DFT results

Ca3Ir2Si4 in C2/m, #12, neutral Ir-on-Ca antisite defect (15-fold site), 27-atom host supercell | HSE | density of states within about 0.4 eV of the Fermi level 0.299 states/eV per atom
La2Pd3AgP4 in P-4m2, #115 | r2SCAN+SOC | density of states within about 0.4 eV of the Fermi level 0.314 states/eV per atom
CaHfIr in P4/nmm, (100) surface, 4.5 Å film | r2SCAN+SOC (remark: doubtful: it includes the strain energy of another functional's geometry) | surface energy 1.09 J/m²
CaWO4 in I41/a, #88 | GGA-PBEsol | calculated band gap 4.00 eV
YB2C2 in I4/mcm, #140, Sr replacing Y, 1/8 substitution | MACE-MPA-0 (machine-learned potential) | substitution energy 1.27 eV
Ir2RhAl8 (001) in Immm, #71, d_slab = 17.1 Å | r²SCAN | surface energy 1.82 J/m²
K2CdSbH (100) in P21/m, #11, d_slab = 14.1 Å | r²SCAN | electron affinity 0.93 eV
ZrAuCu (11-20) in P-6m2, #187, d_slab = 6.7 Å | GGA-PBEsol | density of states within about 0.2 eV of the Fermi level 1.074 states/eV per atom
HfTaSi in I4/mmm, (001) surface, 14.5 Å film | HSE (remark: doubtful: it includes the strain energy of another functional's geometry) | surface energy 2.11 J/m²
Hf2Ta3 (001) in C2/m, #12, d_slab = 11.6 Å | HSE | density of states within about 0.2 eV of the Fermi level 0.807 states/eV per atom
CaLa2Ni4Ga2 (010) in C2/m, #12, d_slab = 6.2 Å | GGA-PBEsol | surface energy 1.32 J/m²
V3Ga2, (100) slab, approximately 10 Å thick | LDA | calculated band gap 0.00 eV
Zr2TaSe5Te in Cm, #8, ultrathin sheet, number of layers: 1 | rVV10 | cleavage energy 0.42 J/m²
La3RhPt2Sn3 in P-62m, #189 | GGA-PBEsol | formation energy -1.07 eV per atom
YHf5In8 in P4/mbm, #127, two widely spaced dopants | HSE (remark: doubtful: it includes the strain energy of another functional's geometry) | interaction energy of the pair (negative for attraction) 0.012 eV
IrCuAl2 in Cmme, #67 | GGA-PBEsol | formation energy -0.67 eV per atom